Simulation summary

non-crystalline SiCN hydrogenated to 39 at.% H (cell formula Si36N22C28H54), one Kr atom, at one cell's bottleneck, centred 1.09 Å from the nearest atom of the undisturbed glass, closest contact Kr to H 2.51 Å by rev-vdW-DF2 on r2SCAN+rVV10 geometries (remark: not checked against measurements; the glass is a bond-switching model) -> permeation activation energy E_P (maximum along the most favorable pathway through the glass, measured from the free gas) 0.92 eV, bottleneck energy of the easiest diffusion path through the glass, relative to the most stable site 1.03 eV
a-Si4O5N2, one triplet O2 molecule, at one cell's bottleneck, in a ring of 8 Si, 3 N and 5 O atoms, centred 1.96 Å from the nearest atom of the undisturbed glass, closest contact O to O 2.42 Å by r2SCAN+rVV10 (remark: not checked against measurements; a learned potential made the glass; the search can miss sites where the gas takes an electron or reacts) -> permeation activation energy E_P (maximum along the most favorable pathway through the glass, measured from the free gas) 0.76 eV, bottleneck energy of the easiest diffusion path through the glass, relative to the most stable site 0.99 eV, ΔZPE (permeation barrier) 0.05 eV
OSG network (SiCOH) of composition Si27C18O45H54 with 1.5 silicon atoms per CH3 group, one N2 molecule, at one cell's bottleneck, centred 2.03 Å from the nearest atom of the undisturbed glass, closest contact N to H 2.57 Å by r2SCAN on r2SCAN+rVV10 geometries (remark: not checked against measurements; the glass is a bond-switching model; what the saddle joins is unconfirmed; one of the path's saddles is unconfirmed, so the barrier may be too low; the top is approximate, as no saddle converged) -> permeation activation energy E_P (maximum along the most favorable pathway through the glass, measured from the free gas) 0.21 eV, bottleneck energy of the easiest diffusion path through the glass, relative to the most stable site 0.26 eV
fluorine-doped silicate glass (SiOF) with 7 at% F (Si36F8O68 supercell), one Ne atom, at one cell's bottleneck, in a ring of 8 Si and 8 O atoms, centred 2.38 Å from the nearest atom of the undisturbed glass, closest contact Ne to O 2.58 Å by PBE0-D3(BJ) on r2SCAN+rVV10 geometries (remark: not checked against measurements; the glass is a bond-switching model) -> permeation activation energy E_P (maximum along the most favorable pathway through the glass, measured from the free gas) 0.16 eV, bottleneck energy of the easiest diffusion path through the glass, relative to the most stable site 0.23 eV
amorphous Si40O40N18C10H14 cell representing SiOCN with 11 at.% H, one Ar atom, at one cell's bottleneck, in a ring of 9 Si, 2 C, 4 N and 3 O atoms, centred 1.92 Å from the nearest atom of the undisturbed glass, closest contact Ar to H 2.41 Å by r2SCAN+rVV10 (remark: not checked against measurements; the glass is a bond-switching model) -> permeation activation energy E_P (maximum along the most favorable pathway through the glass, measured from the free gas) 1.20 eV, bottleneck energy of the easiest diffusion path through the glass, relative to the most stable site 1.48 eV, ΔZPE (permeation barrier) 0.03 eV
a-AlN, one Kr atom, at one cell's bottleneck, centred 1.99 Å from the nearest atom of the undisturbed glass, closest contact Kr to Al 2.35 Å by r2SCAN on r2SCAN+rVV10 geometries (remark: not checked against measurements; a learned potential made the glass; bonds of the glass change; a lower path may be missing) -> permeation activation energy E_P (maximum along the most favorable pathway through the glass, measured from the free gas) 8.91 eV, bottleneck energy of the easiest diffusion path through the glass, relative to the most stable site 4.26 eV
a-Ta2O5, one H2O molecule, at one cell's bottleneck, in a ring of 6 Ta and 6 O atoms, centred 0.98 Å from the nearest atom of the undisturbed glass, closest contact H to O 1.75 Å by PBE0-D3(BJ) on r2SCAN+rVV10 geometries (remark: not checked against measurements; a learned potential made the glass; bonds of the glass change; for the intact gas, which may also react with the glass; a lower path may be missing; the top is approximate, as no saddle converged) -> permeation activation energy E_P (maximum along the most favorable pathway through the glass, measured from the free gas) 0.77 eV, bottleneck energy of the easiest diffusion path through the glass, relative to the most stable site 1.61 eV
non-crystalline SiO2 of normal mass density from a bond-switching simulation, one CO molecule, at one cell's bottleneck, in a ring of 10 Si and 10 O atoms, centred 2.5 Å from the nearest atom of the undisturbed glass, closest contact O to O 2.68 Å by r2SCAN on r2SCAN+rVV10 geometries (remark: not checked against measurements; the glass is a bond-switching model) -> permeation activation energy E_P (maximum along the most favorable pathway through the glass, measured from the free gas) 0.48 eV, bottleneck energy of the easiest diffusion path through the glass, relative to the most stable site 0.59 eV
C96H54 model of a-C:H at 36 at% H, one NH3 molecule, at one cell's bottleneck, in a ring of 26 C atoms, centred 1.48 Å from the nearest atom of the undisturbed glass, closest contact N to H 1.78 Å by r2SCAN+rVV10 (remark: not checked against measurements; the glass is a bond-switching model; for the intact gas, which may also react with the glass) -> permeation activation energy E_P (maximum along the most favorable pathway through the glass, measured from the free gas) 2.36 eV, bottleneck energy of the easiest diffusion path through the glass, relative to the most stable site 2.84 eV, ΔZPE (permeation barrier) 0.17 eV
B-doped silica glass with B/Si = 4/15 (simulated as Si30B8O72), one H2 molecule by r2SCAN+rVV10 (remark: not checked against measurements; the glass is a bond-switching model; in some cells one of the path's saddles is unconfirmed, so the barrier may be too low) -> overall permeation barrier along the optimal minimum-energy path (MEP) through the glass, referenced to the isolated gas species (5-cell median) 0.33 eV, permeation barrier including zero-point energy, from the gas phase to the top of the easiest path through the glass (median over 5 cells) 0.44 eV, median of E_TS − E_min for diffusion over 5 cells (TS: highest point of the easiest path through the glass, min: lowest-energy site) 0.46 eV, migration energy E_m including zero-point energy (highest point of the easiest path across the glass, relative to the most stable site, 5-cell median) 0.52 eV
amorphous SiBCN with 8% H (modelled as Si28B24N54C8H10), one HF molecule, at one cell's bottleneck, centred 2.05 Å from the nearest atom of the undisturbed glass, closest contact H to N 2.08 Å by r2SCAN+rVV10 (remark: not checked against measurements; the glass is a bond-switching model; for the intact gas, which may also react with the glass; the gas reacts beyond the saddle) -> permeation activation energy E_P (maximum along the most favorable pathway through the glass, measured from the free gas) -0.08 eV, bottleneck energy of the easiest diffusion path through the glass, relative to the most stable site 0.70 eV, ΔZPE (permeation barrier) 0.05 eV
a-TiSi2O6, one H2 molecule by PBE0-D3(BJ) on r2SCAN+rVV10 geometries (remark: not checked against measurements; a learned potential made the glass) -> overall permeation barrier along the optimal minimum-energy path (MEP) through the glass, referenced to the isolated gas species (5-cell median) 0.32 eV
a-SiC:H with 42 at.% H (modeled as Si40C44H60), one H2O molecule, at one cell's bottleneck, in a ring of 9 Si and 9 C atoms, centred 1.56 Å from the nearest atom of the undisturbed glass, closest contact H to H 1.46 Å by r2SCAN on r2SCAN+rVV10 geometries (remark: not checked against measurements; the glass is a bond-switching model; a lower path may be missing) -> permeation activation energy E_P (maximum along the most favorable pathway through the glass, measured from the free gas) 1.26 eV, bottleneck energy of the easiest diffusion path through the glass, relative to the most stable site 1.55 eV
borophosphosilicate glass with three B and two P to 14 Si (modelled as Si28B6P4O75), one CO2 molecule by r2SCAN+rVV10 (remark: not checked against measurements; the glass is a bond-switching model) -> overall permeation barrier along the optimal minimum-energy path (MEP) through the glass, referenced to the isolated gas species (5-cell median) 0.76 eV, permeation barrier including zero-point energy, from the gas phase to the top of the easiest path through the glass (median over 5 cells) 0.81 eV, median of E_TS − E_min for diffusion over 5 cells (TS: highest point of the easiest path through the glass, min: lowest-energy site) 1.28 eV, migration energy E_m including zero-point energy (highest point of the easiest path across the glass, relative to the most stable site, 5-cell median) 1.30 eV
hydrogenated amorphous silicon, with 10% H (modelled as H12Si108), one NH3 molecule by rev-vdW-DF2 on r2SCAN+rVV10 geometries (remark: not checked against measurements; a learned potential made the glass; for the intact gas, which may also react with the glass; in some cells the gas only turns or shifts at the saddle, or the barrier is only a lower bound for its path, or a lower path may be missing, or the top is approximate, as no saddle converged, or what the saddle joins is unconfirmed, or another electronic state may be lower) -> overall permeation barrier along the optimal minimum-energy path (MEP) through the glass, referenced to the isolated gas species (5-cell median) 2.50 eV
phosphosilicate glass with one P to eight Si (modelled as Si32P4O74), one N2 molecule, at one cell's bottleneck, in a ring of 8 Si, 2 P and 10 O atoms, centred 2.22 Å from the nearest atom of the undisturbed glass, closest contact N to O 2.73 Å by r2SCAN+rVV10 (remark: not checked against measurements; the glass is a bond-switching model) -> permeation activation energy E_P (maximum along the most favorable pathway through the glass, measured from the free gas) 0.76 eV, bottleneck energy of the easiest diffusion path through the glass, relative to the most stable site 0.98 eV, ΔZPE (permeation barrier) 0.05 eV
organosilica glass (SiCOH) with Si:CH3 = 3:1 (model composition Si30C10O55H30), one H2 molecule, at one cell's bottleneck, centred 2.27 Å from the nearest atom of the undisturbed glass, closest contact H to H 2.19 Å by PBE0-D3(BJ) on r2SCAN+rVV10 geometries (remark: not checked against measurements; the glass is a bond-switching model; the gas only turns or shifts at the saddle; the top is approximate, as no saddle converged) -> permeation activation energy E_P (maximum along the most favorable pathway through the glass, measured from the free gas) 0.07 eV, bottleneck energy of the easiest diffusion path through the glass, relative to the most stable site 0.22 eV
amorphous Si3N4, one Ar atom, at one cell's bottleneck, in a ring of 6 Si and 6 N atoms, centred 1.08 Å from the nearest atom of the undisturbed glass, closest contact Ar to Si 2.13 Å by rev-vdW-DF2 on r2SCAN+rVV10 geometries (remark: not checked against measurements; a learned potential made the glass; bonds of the glass change) -> permeation activation energy E_P (maximum along the most favorable pathway through the glass, measured from the free gas) 6.99 eV, bottleneck energy of the easiest diffusion path through the glass, relative to the most stable site 5.98 eV
hybrid organosilica glass (SiCOH) with CH2 substituted for one in four bridging oxygens (simulation cell Si32C16O48H32), one HF molecule, at one cell's bottleneck, centred 2.26 Å from the nearest atom of the undisturbed glass, closest contact H to H 1.99 Å by PBE0-D3(BJ) on r2SCAN+rVV10 geometries (remark: not checked against measurements; the glass is a bond-switching model) -> permeation activation energy E_P (maximum along the most favorable pathway through the glass, measured from the free gas) -0.22 eV, bottleneck energy of the easiest diffusion path through the glass, relative to the most stable site 0.34 eV
a-SiO2 with OH:Si = 1:6 (Si36O75H6 cell), one N2 molecule, at one cell's bottleneck, in a ring of 7 Si and 7 O atoms, centred 2.01 Å from the nearest atom of the undisturbed glass, closest contact N to O 2.50 Å by r2SCAN on r2SCAN+rVV10 geometries (remark: not checked against measurements; the glass is a bond-switching model) -> permeation activation energy E_P (maximum along the most favorable pathway through the glass, measured from the free gas) 1.37 eV, bottleneck energy of the easiest diffusion path through the glass, relative to the most stable site 1.39 eV
amorphous organosilicate dielectric (SiCOH) containing one -CH3 group per silicon atom (simulated as Si22C22O33H66), one He atom, at one cell's bottleneck, in a ring of 14 Si and 14 O atoms, centred 1.59 Å from the nearest atom of the undisturbed glass, closest contact He to H 2.17 Å by PBE0-D3(BJ) on r2SCAN+rVV10 geometries (remark: not checked against measurements; the glass is a bond-switching model) -> permeation activation energy E_P (maximum along the most favorable pathway through the glass, measured from the free gas) 0.22 eV, bottleneck energy of the easiest diffusion path through the glass, relative to the most stable site 0.25 eV
amorphous Si2N2O, one He atom, at one cell's bottleneck, in a ring of 6 Si, 5 N and 1 O atoms, centred 1.97 Å from the nearest atom of the undisturbed glass, closest contact He to O 2.09 Å by r2SCAN on r2SCAN+rVV10 geometries (remark: not checked against measurements; a learned potential made the glass) -> permeation activation energy E_P (maximum along the most favorable pathway through the glass, measured from the free gas) 0.78 eV, bottleneck energy of the easiest diffusion path through the glass, relative to the most stable site 0.79 eV
amorphous TiO2, one He atom, at one cell's bottleneck, in a ring of 4 Ti and 4 O atoms, centred 1.87 Å from the nearest atom of the undisturbed glass, closest contact He to O 2.00 Å by r2SCAN+rVV10 (remark: not checked against measurements; a learned potential made the glass) -> permeation activation energy E_P (maximum along the most favorable pathway through the glass, measured from the free gas) 1.28 eV, bottleneck energy of the easiest diffusion path through the glass, relative to the most stable site 1.13 eV, ΔZPE (permeation barrier) 0.09 eV
H-free a-SiO_xC_y with 9 at.% C (cell composition Si42C10O64), one Ne atom by PBE0-D3(BJ) on r2SCAN+rVV10 geometries (remark: not checked against measurements; the glass is a bond-switching model; in some cells the top is approximate, as no saddle converged) -> overall permeation barrier along the optimal minimum-energy path (MEP) through the glass, referenced to the isolated gas species (5-cell median) 0.25 eV, median of E_TS − E_min for diffusion over 5 cells (TS: highest point of the easiest path through the glass, min: lowest-energy site) 0.34 eV